Pbcn Mo2C(111) on I4/mmm Sr4As2O(001) by r2SCAN+rVV10 (remark: this method failed a lab check: work of separation) => work of interfacial separation 1.72 J/m^2
AlP(110) covered by RbNdS₂(101̄1) by r2SCAN+rVV10 => work of interfacial separation 0.482 J/m^2, shortest distance across the interface 2.28 angstrom, interfacial dipole -1.63 eV
CdZnTe₂(100) [zincblende (110)] covered by LaZn(110) by r2SCAN+rVV10 (remark: this method failed a lab check: work of separation) => work of interfacial separation 1.44 J/m^2
CaHBr(001) covered by NdSb(100) by r2SCAN+rVV10 (remark: this method failed a lab check: work of separation) => work of interfacial separation 0.242 J/m^2
BeS(111)B covered by rhombohedral InSe(0001) by r2SCAN+rVV10 => work of interfacial separation 0.353 J/m^2, shortest distance across the interface 2.38 angstrom, interfacial dipole -1.17 eV
Bi₂Te₂Se(0001) covered by hexagonal BN(0001) by r2SCAN+rVV10 => work of interfacial separation 0.284 J/m^2, shortest distance across the interface 3.68 angstrom, interfacial dipole -0.235 eV
Cmcm NbB(111) on R-3m Bi2Se3(0001) by r2SCAN+rVV10 (remark: this method failed a lab check: work of separation) => work of interfacial separation 1.50 J/m^2
Sb(0001)/HfC(001) stack by r2SCAN+rVV10 => work of separation (WoS) 0.700 J/m^2, interfacial work of adhesion (bounded above by 2γ of the metal) 0.601 J/m^2, wetting angle θ 0 °, separation between the metal and substrate slabs 2.67 angstrom
Aem2 Ta3S2(010) on P-6m2 WC(10-11) by r2SCAN+rVV10 => work of interfacial separation 1.64 J/m^2, shortest distance across the interface 2.41 angstrom, work function difference (Ta₃S₂ minus WC) 0.708 eV
Cmcm TaB(111) on R-3m GaGeTe(0001) by r2SCAN+rVV10 (remark: this method failed a lab check: work of separation) => work of interfacial separation 0.890 J/m^2
AlF₃(0001) covered by Mn₂Au(110) by r2SCAN+rVV10 (remark: this method failed a lab check: work of separation) => work of interfacial separation 0.922 J/m^2
Zr₅Al₃C(0001) covered by Ti₅Al₂C₃(0001) by r2SCAN+rVV10 => work of interfacial separation 3.69 J/m^2, shortest distance across the interface 2.77 angstrom, work function difference (Ti₅Al₂C₃ minus Zr₅Al₃C) 0.466 eV
Fm-3m Pt(100) on I4/mmm TiGa3(001), fit 3 by r2SCAN+rVV10 => work of interfacial separation 5.67 J/m^2, shortest distance across the interface 2.63 angstrom, work function difference (Pt minus TiGa₃) 1.59 eV
P-4m2 AlGaAs2(112) [zincblende (110)] on Fm-3m Rb2S(110) by r2SCAN+rVV10 => work of interfacial separation 0.808 J/m^2, shortest distance across the interface 2.27 angstrom, interfacial dipole 3.22 eV
Sn(100) covered by body-centered cubic W(110), fit 3 by r2SCAN+rVV10 => work of interfacial separation 3.01 J/m^2, shortest distance across the interface 2.73 angstrom, work function difference (W minus Sn) 1.06 eV
I4/m Ti5Te4(110) on Fm-3m NaI(100) by r2SCAN+rVV10 (remark: this method failed a lab check: work of separation) => work of interfacial separation 0.246 J/m^2
ZrH₂(101) covered by LaCuO₃(011̄2), fit 2 by r2SCAN+rVV10 => work of interfacial separation 6.86 J/m^2, shortest distance across the interface 1.92 angstrom, work function difference (LaCuO₃ minus ZrH₂) 2.55 eV
Ge₂As₂Te₅(0001) covered by TiAl(001) by r2SCAN+rVV10 (remark: this method failed a lab check: work of separation) => work of interfacial separation 2.87 J/m^2
Sb₂Te₃(0001) covered by HfO₂(010) (Pbca) by r2SCAN+rVV10 => work of interfacial separation 0.393 J/m^2, shortest distance across the interface 2.89 angstrom, interfacial dipole 0.637 eV
SrTe(100) covered by WB₂(0001) by r2SCAN+rVV10 (remark: this method failed a lab check: work of separation) => work of interfacial separation 1.33 J/m^2
BaMg₂Bi₂(101̄1) covered by Ba₃Nb₂O₈(011̄5), fit 2 by r2SCAN+rVV10 => work of interfacial separation 0.765 J/m^2, shortest distance across the interface 1.94 angstrom, interfacial dipole -0.491 eV
Im-3m Ir3Ge7(110) on P63/mmc Hf2S(0001) by r2SCAN+rVV10 => work of interfacial separation 3.84 J/m^2, shortest distance across the interface 2.66 angstrom, work function difference (Ir₃Ge₇ minus Hf₂S) 0.275 eV
CaSe(100) covered by PbZrO₃(001) by r2SCAN+rVV10 => work of interfacial separation 1.43 J/m^2, shortest distance across the interface 2.51 angstrom, interfacial dipole -0.972 eV
Ag₂BaGeS₄(110) covered by As₂Te₃(100) by r2SCAN+rVV10 => work of interfacial separation 0.458 J/m^2, shortest distance across the interface 2.73 angstrom, interfacial dipole -0.392 eV
Ir(111)/PbO(001) stack by r2SCAN+rVV10 (remark: this method failed a lab check: a work of adhesion's change between two substrates) => work of separation (WoS) 1.07 J/m^2, interfacial work of adhesion (bounded above by 2γ of the metal) 1.07 J/m^2, wetting angle θ 129 °
Mg₂SiO₄(010) covered by SiO₂(001) (P4₁2₁2) by r2SCAN+rVV10 => work of interfacial separation 2.59 J/m^2, shortest distance across the interface 1.62 angstrom, interfacial dipole 3.29 eV
MgAl₂O₄(110) covered by ScPt(110) by r2SCAN+rVV10 (remark: this method failed a lab check: work of separation) => work of interfacial separation 1.80 J/m^2
I4/mmm MoSi2(110) on P63/mmc WSe2(0001) by r2SCAN+rVV10 (remark: this method failed a lab check: work of separation) => work of interfacial separation 0.554 J/m^2
Mo(110) covered by Cr₃C(010) by r2SCAN+rVV10 => work of interfacial separation 6.13 J/m^2, shortest distance across the interface 2.42 angstrom, work function difference (Cr₃C minus Mo) -0.393 eV
PdCoO₂(0001) covered by YRh₂(111) by r2SCAN+rVV10 => work of interfacial separation 4.50 J/m^2, shortest distance across the interface 1.98 angstrom, work function difference (YRh₂ minus PdCoO₂) -4.48 eV
Mg(101̄0) covered by MgPd(110), fit 4 by r2SCAN+rVV10 => work of interfacial separation 1.83 J/m^2, shortest distance across the interface 2.52 angstrom, work function difference (MgPd minus Mg) 0.577 eV
RuSi(110) covered by HoRh(110) by r2SCAN+rVV10 (remark: this method failed a lab check: work of separation) => work of interfacial separation 3.74 J/m^2